1. CdBr2F8 in P4/mcc: r2SCAN+rVV10 pressure derivative of the average refractive index (dn/dP) 18.05 10⁻³ per GPa, max. stress optical coefficient (SOC) 12.6 per TPa, maximum acousto-optical figure of merit n⁶p²/(ρv³) for longitudinal sound waves 10.03 10⁻¹⁵ s³/kg, maximum Brillouin figure of merit n⁷p²/(ρv) 168.9 10⁻⁹ m² s/kg
2. CsGaSe2-mC16 in C2/c: r2SCAN+rVV10 pressure derivative of the average refractive index (dn/dP) 59.33 10⁻³ per GPa, maximum acousto-optical figure of merit n⁶p²/(ρv³) for longitudinal sound waves 130.3 10⁻¹⁵ s³/kg, maximum Brillouin figure of merit n⁷p²/(ρv) 930 10⁻⁹ m² s/kg
3. RbHSe in R3m: r2SCAN+rVV10 pressure derivative of the average refractive index (dn/dP) 41.87 10⁻³ per GPa, maximum acousto-optical figure of merit n⁶p²/(ρv³) for longitudinal sound waves 46.01 10⁻¹⁵ s³/kg, maximum Brillouin figure of merit n⁷p²/(ρv) 329.2 10⁻⁹ m² s/kg
4. cubic Si<sub>2</sub>O<sub>3</sub>F<sub>2</sub> in P2<sub>1</sub>3: r2SCAN+rVV10 pressure derivative of the average refractive index (dn/dP) 24.56 10⁻³ per GPa, max. stress optical coefficient (SOC) 3.4 per TPa, maximum acousto-optical figure of merit n⁶p²/(ρv³) for longitudinal sound waves 5.63 10⁻¹⁵ s³/kg, maximum Brillouin figure of merit n⁷p²/(ρv) 116.5 10⁻⁹ m² s/kg
5. NH4I in P4/nmm: r2SCAN+rVV10 pressure derivative of the average refractive index (dn/dP) 40.70 10⁻³ per GPa, max. stress optical coefficient (SOC) 5 per TPa, maximum acousto-optical figure of merit n⁶p²/(ρv³) for longitudinal sound waves 26.99 10⁻¹⁵ s³/kg, maximum Brillouin figure of merit n⁷p²/(ρv) 354.5 10⁻⁹ m² s/kg
6. Ra2AsBr in R-3m: r2SCAN+rVV10 pressure derivative of the average refractive index (dn/dP) 29.52 10⁻³ per GPa, max. stress optical coefficient (SOC) 19.07 per TPa, maximum acousto-optical figure of merit n⁶p²/(ρv³) for longitudinal sound waves 78.7 10⁻¹⁵ s³/kg, maximum Brillouin figure of merit n⁷p²/(ρv) 750.4 10⁻⁹ m² s/kg
7. TlOH in P21: r2SCAN+rVV10 pressure derivative of the average refractive index (dn/dP) 104.95 10⁻³ per GPa, maximum acousto-optical figure of merit n⁶p²/(ρv³) for longitudinal sound waves 958.72 10⁻¹⁵ s³/kg, maximum Brillouin figure of merit n⁷p²/(ρv) 4637.9 10⁻⁹ m² s/kg
8. orthorhombic RaZrS<sub>3</sub> in Pnma: r2SCAN+rVV10 pressure derivative of the average refractive index (dn/dP) 11.04 10⁻³ per GPa, maximum acousto-optical figure of merit n⁶p²/(ρv³) for longitudinal sound waves 17.97 10⁻¹⁵ s³/kg, maximum Brillouin figure of merit n⁷p²/(ρv) 1237.8 10⁻⁹ m² s/kg